DFT results

formula	space group	case	theory	remark	result	lab value
LiCa3OsO6	R-3c	-	HSE06	-	E$_{f}$ -2.34 eV per atom	-
FePO$_{4}$	C2	-	r2SCAN+U	-	magnetization M 0.00 μB per atom	-
AlCd$_{2}$AsS$_{2}$	R3m	-	HSE06	-	calculated smallest direct gap 1.56 eV	-
cinnabar-type HgSe	-	(10$\bar{1}$2) face	r2SCAN+rVV10	-	surface energy 0.36 J m⁻²	-
Sr2Fe2O5	Ima2	-	r2SCAN+U	-	E$_{f}$ -2.42 eV per atom	formation enthalpy -509.6 kcal/mol (298 K)
CoSbO3	Pca21	-	r2SCAN+U+rVV10	-	density ρ 6.24 g/cm3; decomposition energy (negative if stable) 57 meV/atom	-
BiGaO3	R3c	-	HSE06	-	calculated E$_{g}$ 4.30 eV	-
BiCu$_{2}$Pd	Fm$\bar{3}$m	-	r2SCAN+rVV10	-	magnetization M 0.00 μB per atom	-
MoBO3	R-3c, no. 167	double counting: following, bands: r2scan, kelvin: 600	r2SCAN+DMFT at 600 K	-	magnetic-ion PDOS normalized to the total DOS at the poorer DMFT gap edge (0 when the gap is absent or determined by a wide band) 86 %	-
AgHg2InTe4	I-42m	(001) surface	r2SCAN+rVV10	-	ionisation energy 5.25 eV	-
SnCa$_{2}$I$_{3}$	R$\bar{3}$m	-	r2SCAN+rVV10	-	cell volume per atom 38.0 Å³/atom	-
Cs$_{8}$Na$_{2}$Pb$_{2}$N$_{3}$S$_{6}$	P$\bar{1}$	-	r2SCAN	-	magnetization M 0.00 μB per atom	-
CrP$_{2}$O$_{7}$	P$\bar{1}$	-	r2SCAN+U	-	magnetization M 0.20 μB per atom	-
ScZn$_{2}$LiS$_{4}$	P3m1	(0001) face	r2SCAN+rVV10	may be polar	surface energy 1.41 J m⁻²	-
NiBTe$_{3}$	R$\bar{3}$	-	r2SCAN	-	density ρ 6.33 g/cm3; decomposition energy (negative if stable) 66 meV/atom; atomization energy per atom 3.60 eV per atom; density of states at the Fermi energy 0.13 per eV per atom	-
CrSeS	C2/m	-	r2SCAN+rVV10	-	density ρ 4.65 g/cm3; decomposition energy (negative if stable) 121 meV/atom; atomization energy per atom 3.87 eV per atom; density of states at the Fermi energy 0.52 per eV per atom	-
IrZrYO$_{6}$	I4mm	-	r2SCAN	-	magnetization M 0.00 μB per atom	-
La2Sc3Ni5	P21/m	no spin	r2SCAN	-	cell volume per atom 18.4 Å³/atom	-
Hg$_{3}$Sb$_{2}$Se$_{3}$	R3m	-	r2SCAN+D4	-	E$_{f}$ -0.16 eV per atom	-
Cu2CdSiTe2Se2	Fmm2	(001) surface	r2SCAN	may be polar	surface energy 0.81 J m⁻²	-
Ce2H4Se	R-3m	-	r2SCAN	the magnetic order is undecided	max. atomic moment 0.92 μB	-
FeN	P4$_{2}$/mmc	-	r2SCAN	-	magnetization M 0.00 μB per atom	-
LaMn4Sb12	Im-3	-	r2SCAN	-	magnetization M 0.00 μB per atom	-
V$_{2}$TaZrSe$_{6}$	C2/m	-	r2SCAN+rVV10	-	density ρ 7.24 g/cm3; decomposition energy (negative if stable) 305 meV/atom; atomization energy per atom 4.93 eV per atom; density of states at the Fermi energy 0.39 per eV per atom	-